Computed values

Formula & Symmetry & Theory & Highest Γ-point phonon frequency of the simulation cell [1/cm] \\
\hline
SnPbF$_{2}$Br$_{2}$ & Pm & DFT-LDA & 352.3 \\